Computed values

At the MGGAC level, Ni$_{2}$PdPtMn$_{2}$ (No. 123) (under an applied pressure of 4 GPa) shows a density of electronic states g(E) within roughly 0.2 eV on either side of the Fermi level of 0.491 states/eV per atom, a spin polarization near the Fermi level of -39.00 % and a highest spin magnetic moment among all atomic sites of 3.891 Bohr magnetons.
According to HSE06 hybrid DFT, CuRu$_{8}$ (No. 139) has a density of electronic states g(E) within roughly 0.2 eV on either side of the Fermi level of 0.631 states/eV per atom.
According to r2SCAN meta-GGA, Sn$_{6}$CuPd (No. 148) (at the lattice parameters of PdAuSn$_{6}$) (remark: doubtful) has a density of electronic states g(E) within roughly 0.2 eV on either side of the Fermi level of 0.414 states/eV per atom.
At the rVV10 level, NiSe$_{2}$ (nickel diselenide) (No. 166) shows a density of electronic states g(E) within roughly 0.2 eV on either side of the Fermi level of 0.616 states/eV per atom and a ⟨v$_{F}$⟩ of 3.695 10⁵ m/s.
At the DFT-LDA level, IrCo2Cu2Al5 (C2/m) shows a density of electronic states g(E) within roughly 0.2 eV on either side of the Fermi level of 0.475 states/eV per atom.
According to PBEsol+SOC, Ni$_{6}$CoFe (No. 123) has a density of electronic states g(E) within roughly 0.2 eV on either side of the Fermi level of 1.380 states/eV per atom, a highest spin magnetic moment among all atomic sites of 2.783 Bohr magnetons and a magnitude of the largest atomic orbital magnetic moment of 0.111 Bohr magnetons.
At the v2-sregTM level, Fe$_{2}$YGeP (No. 107) (-1.2% axial strain in the [110] direction) shows a density of electronic states g(E) within roughly 0.2 eV on either side of the Fermi level of 0.566 states/eV per atom.
According to DFT (PBEsol), Ta5Pb (Cmmm) has a density of electronic states g(E) within roughly 0.2 eV on either side of the Fermi level of 0.719 states/eV per atom, a VRH shear modulus G of 65.48 GPa, a Hill Young's modulus E$_{H}$ of 176.1 GPa, a Poisson's ratio from the Hill-averaged bulk and shear moduli of 0.344, a longitudinal acoustic velocity (polycrystalline average) of 4.066 km s⁻¹ and an aggregate shear-wave velocity V$_{S}$ of 1.980 km s⁻¹.
At the SCAN level, SbAlP$_{2}$ (No. 115) (under an applied pressure of 2 GPa) shows a density of electronic states g(E) within roughly 0.2 eV on either side of the Fermi level of 0.335 states/eV per atom and a ⟨v$_{F}$⟩ of 5.344 10⁵ m/s.
According to MS2, NiPt3 (P4/nmm) has a density of electronic states g(E) within roughly 0.2 eV on either side of the Fermi level of 1.253 states/eV per atom, a spin polarization near the Fermi level of -6.88 % and a highest spin magnetic moment among all atomic sites of 0.835 Bohr magnetons.
At the GAM level, Hf4Co2Cu (R-3m) shows a density of electronic states g(E) within roughly 0.2 eV on either side of the Fermi level of 1.031 states/eV per atom.
At the r2SCAN meta-GGA level, ZnAu$_{6}$Ti (No. 123) (remark: doubtful: it relaxed to a cell whose proportions differ from the given one's by over 8%) shows a density of electronic states g(E) within roughly 0.2 eV on either side of the Fermi level of 0.603 states/eV per atom, a spin polarization near the Fermi level of 31.43 % and a highest spin magnetic moment among all atomic sites of 1.150 Bohr magnetons.
According to mBEEF, Pt2GeSi (P4/nmm) (on the lattice of Ni2GeSi) has a density of electronic states g(E) within roughly 0.2 eV on either side of the Fermi level of 0.098 states/eV per atom.
According to mBEEF, Zn$_{2}$Ni$_{4}$Zr$_{3}$ (No. 12) has a density of electronic states g(E) within roughly 0.2 eV on either side of the Fermi level of 0.649 states/eV per atom.
At the r2SCAN meta-GGA level, AsBi$_{3}$Se$_{2}$Te$_{4}$ (No. 44) (at the lattice parameters of InBi$_{3}$Se$_{2}$Te$_{4}$) shows a density of electronic states g(E) within roughly 0.2 eV on either side of the Fermi level of 0.569 states/eV per atom.
According to HSE06 hybrid DFT, MgSc2Ru (P4/mmm) has a density of electronic states g(E) within roughly 0.2 eV on either side of the Fermi level of 0.314 states/eV per atom, a ⟨v$_{F}$⟩ of 4.911 10⁵ m/s, a VRH shear modulus G of 46.49 GPa, a Hill Young's modulus E$_{H}$ of 115.2 GPa, a C$_{11}$ of 202.2 GPa and a C$_{12}$ of 27.14 GPa.
At the r2SCAN meta-GGA level, Ge$_{2}$Si (No. 139) (initialized in the MoSi$_{2}$-type phase) shows a density of electronic states g(E) within roughly 0.2 eV on either side of the Fermi level of 0.393 states/eV per atom, a ⟨v$_{F}$⟩ of 11.68 10⁵ m/s and an E − E(I4/mmm) of 70.55 meV per atom.
At the r2SCAN-L level, ZrCu4Ga (F-43m) shows a density of electronic states g(E) within roughly 0.2 eV on either side of the Fermi level of 0.656 states/eV per atom.
According to r2SCAN meta-GGA, PdCr$_{2}$Te$_{6}$ (No. 162) (under an applied pressure of 8 GPa) has a density of electronic states g(E) within roughly 0.2 eV on either side of the Fermi level of 0.330 states/eV per atom, a spin polarization near the Fermi level of 33.81 % and a highest spin magnetic moment among all atomic sites of 2.620 Bohr magnetons.
At the HSE06 hybrid DFT level, ScPtCo2 (P4/mmm) shows a density of electronic states g(E) within roughly 0.2 eV on either side of the Fermi level of 0.246 states/eV per atom, a spin polarization near the Fermi level of -34.22 %, a VRH shear modulus G of 61.49 GPa, a Hill Young's modulus E$_{H}$ of 160.2 GPa, a C$_{11}$ of 208.2 GPa and a C$_{12}$ of 167.3 GPa.
According to r2SCAN meta-GGA, SnIr$_{7}$ (No. 225) (uniaxial strain ∥ [110]: +2.4%, transverse dimensions constant) has a density of electronic states g(E) within roughly 0.2 eV on either side of the Fermi level of 0.776 states/eV per atom, an elastic strain energy of 14.33 meV per atom and a σ$_{uniaxial}$ (tensile > 0) of 12.42 GPa.
At the DFT (PBEsol) level, PbNi$_{2}$Co$_{2}$U (No. 44) (remark: doubtful: the average over energy may be far from the value at the Fermi level itself, and can even change the other way) shows a density of electronic states g(E) within roughly 0.2 eV on either side of the Fermi level of 1.147 states/eV per atom.
At the r2SCAN meta-GGA level, CoIrGe$_{2}$Si$_{2}$ (No. 166) shows a density of electronic states g(E) within roughly 0.2 eV on either side of the Fermi level of 0.343 states/eV per atom.
According to DFT-LDA, HfAlGe (Cmcm) (+1.5% biaxial strain in the (001) plane, other dimensions held) has a density of electronic states g(E) within roughly 0.2 eV on either side of the Fermi level of 0.428 states/eV per atom, an elastic strain energy of 5.805 meV per atom and an average in-plane stress (tensile positive) of 3.624 GPa.